[HSE06 hybrid DFT] Ti₅Nb (Amm2) (remark: doubtful: it includes the strain energy of another functional's geometry): formation energy = 0.1 eV/atom
[PBE0] hexagonal GeSb₄Te₇, C substitutional on Ge, 1/4 substitution: calculated width of the largest electronic gap close to EF = 1.022 eV, calculated HOMO-LUMO energy gap ΔEHL = 1.022 eV; vs measured: GeSb4Te7 (amorphous): optical gap 0.5 eV (film, optical transmission)
[HSE06 hybrid DFT] Pd₂Ga₂Al (112̄0) (P3̄m1), film 8.4 angstroms in thickness: calculated Eg = 0.0 eV
[r2SCAN meta-GGA] MgIn₈ (I4/mmm): unit-cell parameter a = 9.652 Å, c lattice constant = 4.932 Å
[HSE06 hybrid DFT] hexagonal Mg₃BN₃, P substitutional on N (5-fold site), 1/24 substitution: calculated width of the largest electronic gap close to EF = 1.704 eV, calculated HOMO-LUMO energy gap ΔEHL = 1.704 eV
[DFT (PBEsol)] Ta4NbC4 (I4/m): atomic volume = 12 Å3/atom
[DFT (PBEsol)] ScInSe₂ (112̄0) (R3̄m), film 3.9 angstroms in thickness: conduction band minimum below the vacuum level = 3.7 eV
[r2SCAN meta-GGA] ZrPd₂Sb (P6₃/mmc), neutral Zr vacancy defect, 32-atom simulation cell: density of states N(E) averaged over approximately EF ± 0.4 eV = 0.553 states/eV per atom
[PET-OMat-S (machine-learned potential)] Pt4Sn (I4/m): atomic volume = 17 Å3/atom
[HSE06 hybrid DFT] TiWB₂ (010) (Pmc2₁), film 13.4 angstroms in thickness: calculated Eg = 0.0 eV
[vdW-DF3-opt2] ZrCoGe (Pnma): density of states N(E) averaged over approximately EF ± 0.4 eV = 0.720 states/eV per atom
[DFT (PBEsol)] Fe₂PdNi₆ (001) (C2/m), film 14.3 angstroms in thickness: density of states N(E) averaged over approximately EF ± 0.2 eV = 1.239 states/eV per atom, electron spin polarization in an energy window around EF = -72.50 %, maximum local spin moment = 2.862 μ_B
[DFT (PBEsol)] Ti2AlC MAX phase (P63/mmc), Pb substituting for Al, 5.56% Pb: density of states N(E) averaged over approximately EF ± 0.4 eV = 0.400 states/eV per atom
[DFT (PBEsol)] YbCu4Al8 (Immm), neutral Yb-on-Al antisite (14-fold site), 26-atom cell (remark: doubtful: it relaxed to a cell whose proportions differ from the given one's by over 8%): density of states N(E) averaged over approximately EF ± 0.4 eV = 0.894 states/eV per atom
[PBEsol+DMFT] VSnS₂Se₂ (Pm): largest lasting magnetic moment of any d shell in the paramagnetic regime = 0.912 μ_B, largest equal-time local magnetic moment of any d shell = 1.960 μ_B
[HSE06 hybrid DFT] Sn3Sb4 (P-43m), neutral Sn vacancy, 28-atom cell (remark: doubtful: the moment doesn't fit the electron count, so bands are partly filled on this k-mesh): calculated HOMO-LUMO energy gap ΔEHL = 0.000 eV, total magnetization of the cell = 0.750 μ_B, maximum local spin moment = 0.064 μ_B